- regular As–As bond with a single additional H atom, near the Al2O3/As-terminated GaAs(001) interface, 1.0 Å beneath the top (001) surface of GaAs, As-terminated, in contact with Al2O3, interface 1: HSE06 (remark: one site in one model; a metastable level; includes a wider rearrangement of the stack; this method missed its lab check) transition level above valence band of GaAs (+1/0) 0.33 eV